Calculated properties

Calculations on Y2GeMoO8 (space group I-4) with r2SCAN-L yield a V/N of 12.0 Å^3/atom.